First-principles data

β-ZrF4(100) slab, ligand transfer F* + Al(CH3)3 → CH3* + AlF(CH3)2, which hands CH3 to a top Zr atom (originally bonded to 6 F), simulation cell with a 1.54 nm² cross-section parallel to the surface by r2SCAN+rVV10 (remark: this method missed its lab check on barriers; a higher saddle may lie on the way; a lower path may exist) -> Ea from the adsorbed state 0.18 eV, transition-state energy vs. reactants at infinite separation -1.22 eV, backward barrier from the adsorbed product state 0.49 eV, effective activation energy Ea,eff (largest uphill climb from any state to a later one, desorption included) 1.96 eV
Al3Ti [I4/mmm, No. 139], off-center F_Al, Al(4d) site in the D0_22 phase by LAK + defect scattering theory (remark: not checked against measurements) -> average residual resistivity per at.% over crystal directions, dilute limit 23.4 μΩ cm per at.%
Al-substituted rutile TiO2 (16-f.u. supercell, 2 Al_Ti, 1 oxygen vacancy), lowest arrangement found, (110) film strained 50% of the way to the lattice of SnO2, space group Cm, the ideal rutile cell's axes a ≤ b, single domain at 0 K and fixed strain by PBEsol (remark: the same calculation in r2SCAN+rVV10 missed its lab check; the rutile cell can't hold a distortion that may lower it; for one orientation of the dopants; the cell is polar, so this may be a frozen ferroelectric's response; undoped rutile TiO2 comes out much too soft) -> ⟨εs⟩ 116, out-of-plane static dielectric constant 42.4, static κ along the a axis 117, static relative permittivity along the b axis 117, static permittivity εc 114
HfSiO4 [I41/amd], vacancy of O next to a vacancy of O, charge -1, spin 1/2, about C1 symmetry, nucleus: Si with 3 O at 1.69 to 1.70 Å, 3.02 Å from the atom with the most spin by PBEsol on HSE06 geometries (remark: this charge is never the stable one; the isotropic part lacks core polarization) -> isotropic hyperfine constant a(²⁹Si) 35.1 MHz, anisotropic HF interaction constant b for ²⁹Si (defined by A∥ = a + 2b) -5.14 MHz
the gas-phase dissociative ionization e⁻ + SnMe3(Me-amd) → SnMe2(Me-amd)⁺ + CH3 + 2 e⁻, Me-amd: N,N'-dimethylacetamidinato by r2SCAN-D4//ωB97X-D3(BJ) (remark: not checked against measurements) -> thermochemical threshold at 0 K 7.47 eV
EtSH adsorbed on β-Si3N4(0001) with 6.0 NH2 and 6.0 NH per nm², coverage 0.67 per nm², intact by r2SCAN+rVV10 -> total Bader charge summed over the adsorbate atoms, net of nuclear charge -0.01 e, change in vacuum level on adsorption -0.01 eV
the reaction cyclo[CH(O)CHCHCHCH]* → (Cp)* + O* on Ir(211) by harmonic transition-state theory on optB88-vdW//rev-vdW-DF2 (remark: the same calculation in rev-vdW-DF2 missed its lab check on barriers) -> log10 kf(200 °C) in s⁻¹ 0.9, log10 kf(300 °C) in s⁻¹ 3.0, log10 kf(400 °C) in s⁻¹ 4.5, log10 of the backward rate constant in site⁻¹ s⁻¹ at 300 °C and unit coverages -5.5
yttrium-doped ZrO2, antipolar orthorhombic phase (Pbca), 6.25% of cation sites doped, 1.56% of oxygen sites vacant as compensation, on a (001) polar-phase template at -3% epitaxial strain, in its own energetically favored orientation, one Zr30Y2O63 quasirandom configuration by LDA (remark: not checked against measurements) -> calculated bandgap (counting any defect levels) 3.4 eV